Computed values

At the HSE level, an oxygen interstitial in indium gallium zinc oxide (P2/m) (Ga and Zn ordered in rows, charge -1, spin 1/2, about Cs symmetry, nucleus: Zn with 5 O at 1.96 to 2.15 Å, 1.96 Å from the atom with the most spin, mean of 2 alike) (remark: this charge is never the stable one; the state is in doubt; the isotropic part lacks core polarization) shows a ⁶⁷Zn Fermi contact parameter a of -22.7 MHz and an axial component (A∥ − A_iso)/2 of the ⁶⁷Zn hyperfine tensor of 0.60 MHz.
At the HSE level, a zinc-site vacancy in zinc monoxide (charge -1, spin 1/2, about Cs symmetry, nucleus: Zn with 4 O at 1.96 to 1.98 Å, 3.56 Å from the atom with the most spin) (remark: the isotropic part lacks core polarization) shows a ⁶⁷Zn Fermi contact parameter a of -1.80 MHz and an axial component (A∥ − A_iso)/2 of the ⁶⁷Zn hyperfine tensor of -0.10 MHz.